DFT-PBEsol gives Pb<sub>2</sub>NiWO<sub>6</sub> (lead nickel tungsten oxide) in No. 225 a net moment of 0.20 μB per atom. DFT (r2SCAN) gives Ru2FeTa in Fm-3m a net moment of 1.18 μB per atom. DFT-PBEsol predicts that KErH<sub>2</sub> (potassium erbium hydride) in No. 164 (at the lattice parameters of KLaH<sub>2</sub>) has a net moment of 0.63 μB per atom. PBE+U gives orthorhombic YCrO<sub>3</sub> (under biaxial strain of +2% in the (100) plane) (remark: not the ground state) a net moment of 0.60 μB per atom.